When the reaction SiH3(NSi2H6) → SiH3* + NSi2H6* (dissociative adsorption) on clean m-HfO$_2$(-111) (A$_{cell}$ = 1.31 nm²) is calculated with rev-vdW-DF2//r2SCAN+rVV10 (remark: not checked against measurements), the adsorption energy before reaction (negative if bound) is -1.45 eV and the reaction energy (from the separated reactants to the product) is -1.92 eV.
When Hg$_{\mathrm{Ge}}$ in tetragonal germania (charge -1, spin 1/2, about D2h symmetry, nucleus: O with 2 Ge at 1.83 to 1.85 Å and 1 Hg at 2.09 Å, 2.09 Å from the atom with the most spin, mean of 4 alike) is calculated with HSE06 hybrid DFT, the principal ¹⁷O hyperfine value (smallest in size) is -31.6 MHz, the principal ¹⁷O hyperfine value (middle in size) is -32.2 MHz, the principal ¹⁷O hyperfine value (largest in size) is -117 MHz and the core-polarization part of the isotropic ¹⁷O hyperfine coupling is 23.4 MHz.
When an O atom (of a hydroxyl; neighbours Zn at 1.96 Å (which has 5 O), Zn at 2.08 Å (4 O); H at 0.970 Å; 0.97 Å from the defect) at interstitial H (charge -1; as a hydroxyl; nearest metals Ga at 2.5 Å, Zn at 2.6 Å, Zn at 2.8 Å, Zn at 2.8 Å and Ga at 3.1 Å) in a-GaZnO (Ga:Zn = 1:1) is calculated with HSE06 ΔSCF on r2SCAN geometries (remark: a learned potential made the glass; metals trap two of the electrons; includes a lasting rearrangement of the glass; without the cell's charged background, about 0.2 eV higher per unit of positive charge), the core-level O 1s binding-energy shift (relative to its element's mean in the defect-free film) is 0.00 eV.
We ran r2SCAN meta-GGA on an O atom (bonded to 1 In, 1 Ga and 1 Zn; 3.55 Å from the defect) at an O vacancy holding two H (charge +2; as one H on metal and a hydroxyl; the missing O was bonded to 2 Ga and 1 Zn; nearest metals Ga at 1.6 Å, Zn at 2.7 Å, Ga at 2.8 Å, Ga at 2.8 Å and Ga at 3.1 Å) in amorphous In-Ga-Zn oxide (In:Ga:Zn = 1:2:1) (remark: not checked against measurements; a learned potential made the glass; without the cell's charged background, about 0.2 eV higher per unit of positive charge; with the core hole its sign may differ) and found that its initial-state O 1s binding-energy shift (relative to its element's mean in the defect-free film) is -0.21 eV and its initial-state O 1s binding-energy shift (relative to the same atom without the defect) is 0.23 eV.
When the band of the antisymmetric N-H stretch of weakly hydrogen-bonded NH2 bonded to Si (one mode per cell) at the reacting site before the step N-H* + SiHCl3 → N-SiHCl2* + HCl on β-Si$_3$N$_4$(0001) with 6.0 NH$_2$/nm² and 6.0 NH/nm² (1.5 nm² per periodic cell) is calculated with rev-vdW-DF2 (remark: not checked against measurements), the infrared intensity (per cell, field normal to the surface) is 3.7 km/mol.
When the recoil ejection of AlCl(OH2) from the surface of reconstructed OH-terminated amorphous Al₂O₃ after addition of HCl at 3.6 per nm² (one trajectory at 0 K in a 1.11 nm² cell, AlCl(OH₂) recoiling as a unit along the outward normal with 10.38 eV, with 3 Al-O bonds to the surface and Al 1.47 Å under the highest atom, departing fragment: kicked atoms with clinging ligands, less any broken away) is calculated with r2SCAN molecular dynamics (remark: may be off, as the trajectory didn't conserve energy well; a learned potential made the glass), the rise of the departing fragment (at 141.47 fs) is 3.50 Å, the rise of the departing fragment (at 189.79 fs) is 4.00 Å and the rise of the departing fragment (at 247.18 fs) is 4.50 Å.
When O substituted for the threefold N of a dangling bond backed by two Si and one Ga, near the interface of Si$_3$N$_4$ with the polar faces of Al$_{0.25}$Ga$_{0.75}$N (Al$_{0.25}$Ga$_{0.75}$N(0001) metal face/a-Si$_3$N$_4$ interface 1, 1.4 Å into the Si$_3$N$_4$) is calculated with TASK (remark: one site in one model; shallow levels aren't counted; the defect moves or rebonds away from this site; the carrier is trapped on other atoms nearby; its depth differs with its charge), the stable charge with the Fermi level at the VBM of Al0.25Ga0.75N is 1 e and the stable charge with the Fermi level at the CBM of Al0.25Ga0.75N is -2 e.
We ran DFT (PBEsol) on CdSe (space group P63mc) (wurtzite structure, in shear on (0001) along [2-1-10], other stresses relaxed) (remark: not checked against measurements) and found that its engineering shear strain at the peak stress is 28 %.
When the V$_{\mathrm{Ga}}$-Hf$_{\mathrm{Ga}}$ complex in monoclinic gallium(III) oxide (Ga sites with 4 O ligands, mean bond length 1.84 Å, and 4 O ligands, mean bond length 1.84 Å, net spin moment 1 μB when the charge is -1 and 0 μB when it is -2, metastable geometry at charge -2) is calculated with HISS (remark: it has rearranged away from the named sites; one charge is never the lowest (negative U); the host also self-traps holes; from an extrapolated curve; such barriers missed their lab check, and real ones can be far lower), the classical capture barrier from the configuration-coordinate curves (hole capture at charge -2) is 0.44 eV.
We ran r2SCAN meta-GGA on an In atom (bonded to 5 O at 2.11 to 2.18 Å) in a-InZnO (In:Zn = 1:1) (melt-quench model no. 6, without defects) (remark: such values missed their lab check, which had only other elements; a learned potential made the glass) and found that its quadrupole coupling C_Q of ¹¹⁵In is 132 MHz and its field-gradient asymmetry η is 0.89.
When MoBr$_4$ on the Si-terminated (112) surface of tetragonal MoSi$_2$ bearing 4.0 N(CH$_3$)$_2$ species per nm² (slab cell with a surface area of 1.24 nm²) is calculated with optB88-vdW//rev-vdW-DF2 (remark: the same calculation in rev-vdW-DF2 missed its lab check on clean surfaces; an adsorbed state may be short-lived; it may split as it lands; it binds differently on the clean surface), the change in adsorption energy from the clean surface (positive if weaker) is 2.22 eV.
We ran LAK on r2SCAN geometries on an O atom (bonded to 2 Ga and 2 Zn; to 1 Ga and 2 Zn without the defect; 3.23 Å from the defect) at an O vacancy (charge 0; the missing O was bonded to 1 Ga and 2 Zn; nearest metals Zn at 1.3 Å, Ga at 1.6 Å, Ga at 2.8 Å, Zn at 2.9 Å and Zn at 3.4 Å) in amorphous oxide with a metal composition of In:Ga:Zn = 1:3:6 (remark: such values missed their lab check; a learned potential made the glass) and found that its quadrupole coupling C_Q of ¹⁷O is 2.49 MHz.
We ran DFT (PBEsol) on the band of the Si-Br stretch of Br bonded to Si (mixed with the motion of the slab's own bonds; one mode per cell) at the reacting site before the step Br* + H* → HBr(g) (at the two atoms of one dimer (Si-Br and Si-H)) on otherwise clean Si(001)-(2×1) surface (2.4 nm² per periodic cell) and found that its mean length of the stretching bonds is 2.251 Å.
When an ordered monolayer of the carboxylic acid C13H10O2 (R-COOH → RCOO* + ½ H2, R = biphenyl-4-yl) on clean Al(111) single-crystal surface is calculated with BEEF-vdW on rev-vdW-DF2 geometries (remark: not checked against measurements; a thicker slab binds a little more weakly; a small difference, which magnifies errors), the reaction energy per added molecule (on going from 3.63 to 4.15 per nm², negative if favourable) is -2.9 eV and the reaction energy per added molecule (on going from 4.15 to 4.84 per nm², negative if favourable) is -1.3 eV.
We ran ωB97M-V//ωB97X-D3(BJ) on gaseous Cr(C6H6)⁺ (cation of: (benzene)chromium) and found that its ground-state spin multiplicity is 6.
We ran r2SCAN molecular dynamics on the recoil ejection of H from the surface of Si$_{0.5}$Ge$_{0.5}$(100) (2×1), H-capped on every dimer atom, with 19.6 nm⁻² of extra O added (individual trajectory of hydrogen recoiling perpendicularly outward from 0.63 Å below the slab's highest atom, initial kinetic energy 5.672 eV, 1 H–O bond to the surface, 0 K, 1.22 nm² cell) and found that its force pulling the H back (at 1.78 fs) is 6.00 eV/Å, its force pulling the H back (at 4.49 fs) is 2.36 eV/Å, its force pulling the H back (at 9.72 fs) is 0.48 eV/Å and its force pulling the H back (at 16.61 fs) is 0.09 eV/Å.
When an O atom (of a hydroxyl; neighbours In at 2.23 Å (which has 6 O), In at 2.26 Å (5 O), In at 2.28 Å (5 O); H at 0.984 Å; 0.98 Å from the defect) at interstitial H (charge +1; as a hydroxyl; nearest metals In at 2.4 Å, In at 2.6 Å, Zn at 2.8 Å, In at 2.8 Å and In at 2.8 Å) in a-InZnO (In:Zn = 5:1) (convolved with a 1 eV broadening function, energies calibrated on the observed peak of ZnO) is calculated with r2SCAN with half a core hole (remark: not checked against measurements; a learned potential made the glass), the peak cross-section of the O K-edge absorption (1st of 3 peaks) is 1.02 Mb, the peak cross-section of the O K-edge absorption (2nd of 3 peaks) is 0.96 Mb and the peak cross-section of the O K-edge absorption (3rd of 3 peaks) is 1.14 Mb.
We ran r2SCAN meta-GGA on an O atom (bonded to 1 Ga and 3 Zn at 1.86 to 2.15 Å) in a-GaZnO (Ga:Zn = 1:5) (melt-quench model no. 3, without defects) (remark: such values missed their lab check; a learned potential made the glass) and found that its quadrupole coupling C_Q of ¹⁷O is 3.15 MHz and its field-gradient asymmetry η is 0.51.
We ran r2SCAN with HSE06 band edges on Ir$_{\mathrm{Zn}}$ in MgZn$_7$Se$_8$ (space group F-43m, #216) (ordered compound, not a random alloy, Wyckoff site 4b, 4 × Se at d$_{avg}$ = 2.47 Å) and found that its zero phonon line (electron capture at charge +1) is 1.66 eV, its relaxation energy (electron capture at charge +1) is 0.22 eV, its mean phonon energy (electron capture at charge +1) is 24 meV, its lower bound on the Huang Rhys factor (electron capture at charge +1) is 9.1, its classical barrier to nonradiative capture (electron capture at charge +1) is 2.30 eV and its emission width at 300 K (electron capture at charge +1) is 0.26 eV.
We ran PBEsol on HSE06 geometries on F on O's site next to W on Hf's site in HfZrO4 (space group Pc) (polar orthorhombic phase, Hf and Zr in alternate (001) planes, charge -1, spin 1, on the O site with 2 Hf and 1 Zr at a mean 2.11 Å, about C1 symmetry, nucleus: Zr with 7 O at 2.04 to 2.28 Å, 3.39 Å from the atom with the most spin) (remark: not checked against measurements) and found that its quadrupole coupling eQVzz/h of ⁹¹Zr is 17.2 MHz.
We ran DFT (PBEsol) on polar orthorhombic (Pca21) HfO2 with Sc on 12.5% of the cation sites and compensating vacancies on 3.12% of the O sites ((001) film at +2% biaxial strain, one quasi-random Hf28Sc4O62 cell, uniform polarization reversal with the polar and spacer layers swapping roles) (remark: the same calculation in r2SCAN+rVV10 missed its lab check; real films switch at far lower fields) and found that its intrinsic coercive field from the path's steepest slope (forward) is 22.6 MV/cm and its intrinsic coercive field from the path's steepest slope (backward) is 15.9 MV/cm.
When Co(EtCp)2 adsorbed on Co/Si-terminated CoSi2(110) is calculated with r2SCAN+rVV10//rev-vdW-DF2 (remark: the same calculation in rev-vdW-DF2 missed its lab check), the adsorption energy (negative if bound) is -1.74 eV and the formation energy (against Co(s), CH4(g) and H2(g)) is 14.56 eV.
We ran r2SCAN meta-GGA on GaN:As (P6₃mc) with [As] = 6.1×10²⁰ cm⁻³ (1.39% of N sites) (neutral dopants arranged periodically, cell fixed to the undoped r2SCAN cell) (remark: not checked against measurements) and found that its mean linear lattice strain if the cell were freed is 0.346 %, its lattice strain along c if the cell were freed is 0.379 %, its lattice strain perpendicular to c if the cell were freed is 0.329 %, its linear lattice strain per dopant density is 5.66 Å³ and its calculated change in the band gap from the dopants' lattice strain alone is -0.071 eV.
We ran harmonic transition-state theory on rev-vdW-DF2 on SiH(CH$_3$)$_3$(a) → SiH(CH$_3$)$_2$(a) + CH$_3$(a) on chlorine-precovered ruthenium (0001) at 5.9 Cl nm⁻² (slab cell with a surface area of 1.02 nm²) (remark: this method missed its lab check on clean surfaces' barriers; the barrier may be too high, as the path starts above the reactants' lowest state; any barrier to entering the layer is left out; only an estimate, as no saddle converged; may be too fast, as any rise to the separated fragments isn't counted) and found that its log10 of the reaction probability per collision from the gas (300 °C, if the layer doesn't block it) is -5.9.
When CH$_3$CH$_2$I* → C$_2$H$_5$* + I* on Ir(111) precovered with 7.8 Cl/nm² (slab cell with a surface area of 1.03 nm²) is calculated with harmonic transition-state theory on RPBE//rev-vdW-DF2 (remark: the layer rearranges into a higher form than its reference, and a lower one may exist; the barrier may be too high, as the path starts above the reactants' lowest state; the search may have missed a lower arrangement of the layer; a lower path, on which other bonds change too, may exist), the log10 of the backward rate constant in s⁻¹ (300 °C, per site at unit coverages) is -0.5.
When a Zn atom (bonded to 4 O; 3.93 Å from the defect) at interstitial H (charge +1; as a hydroxyl; nearest metals Zn at 2.4 Å, Zn at 2.4 Å, Zn at 2.5 Å, Zn at 2.6 Å and In at 2.6 Å) in a-InZnO (In:Zn = 1:2) is calculated with HSE06 on r2SCAN geometries (remark: such values missed their lab check; a learned potential made the glass), the quadrupole coupling C_Q of ⁶⁷Zn is 6.9 MHz.
We ran r2SCAN+rVV10 on the etch step (*O)SiF3 + F2(g) → *OF + SiF4(g) (F2 breaking the last Si-O back bond; once the site has reacted with 1 HF) on α-quartz SiO$_2$(0001) surface with 9.7 geminal OH groups per nm² (A$_{cell}$ = 1.44 nm²) and found that its length of the new O-F bond in the product is 1.46 Å.
When a Ga atom (bonded to 4 O; 3.98 Å from the defect) at an O vacancy with one H 3.7 Å away (charge -1; as H on metal; the missing O was bonded to 2 In and 1 Ga; the metals nearest to the vacant site are In at 2.0 Å, In at 2.0 Å, In at 3.4 Å, In at 3.4 Å and In at 3.5 Å) in amorphous In-Ga oxide (In:Ga = 3:1) is calculated with r2SCAN meta-GGA (remark: not checked against measurements; a learned potential made the glass; metals trap two of the electrons, and in HSE06 such forms are almost never as stable as charge +1; without the cell's charged background, about 0.2 eV higher per unit of positive charge; with the core hole its sign may differ), the initial-state Ga 1s binding-energy shift (relative to its element's mean in the defect-free film) is -0.05 eV and the initial-state Ga 1s binding-energy shift (relative to the same atom without the defect) is -0.08 eV.
We ran r2SCAN+rVV10 on the band of the rock of NH2 bonded to Hf (mixed with the antisymmetric Hf-N stretch of NH2 bonded to Hf; the higher in wavenumber of 2 such; one mode per cell) at the reacting site before the step N-H* + N-Hf(NH2)3* → (N)2Hf(NH2)2* + NH3 (earlier: HfCl4 binds at N-H and loses Cl as HCl, then NH3 replaces the grafted group's Cl with NH2, releasing HCl (three times)) on AlN(10-10) passivated with one NH$_2$ group on every outermost Al and one H atom on every outermost N (0.9 nm² per periodic cell) and found that its harmonic wavenumber is 609 cm-1.
We ran HSE06 hybrid DFT on a vanadium-for-B substitution in boron nitride (BN) (space group F-43m, #216) (remark: this method missed its lab check on levels) and found that its zero phonon line (electron capture at charge +1) is 3.88 eV, its relaxation energy (electron capture at charge +1) is 0.53 eV, its mean phonon energy (electron capture at charge +1) is 132 meV, its lower bound on the Huang Rhys factor (electron capture at charge +1) is 4.0, its classical barrier to nonradiative capture (electron capture at charge +1) is 5.28 eV and its emission peak if radiative (electron capture at charge +1) is 3.35 eV.
When the transition state for O diffusion into the Si-terminated tetragonal WSi$_2$(112) surface (most weakly bound O adatom at a coverage of 4.8 atoms/nm² (4 per cell), the rest remaining adsorbed, between its most stable surface site and its most stable subsurface site within 2.15 Å of the surface) is calculated with rev-vdW-DF2 (remark: rough, as the saddle is mainly a motion of other atoms; the saddle leads to a state with another adatom moved), the vibrational frequency of O in the fixed host (lower of two modes across the path) is 361 cm⁻¹ and the vibrational frequency of O in the fixed host (higher of two modes across the path) is 642 cm⁻¹.
When Os migration by the vacancy mechanism in Ru2Al3 (space group I4/mmm) (on Al's site, paired with a vacancy of Al) is calculated with optB86b-vdW on r2SCAN geometries (remark: the same calculation in r2SCAN missed its lab check; an upper bound), the activation energy of diffusion at a fixed vacancy concentration is 0.35 eV.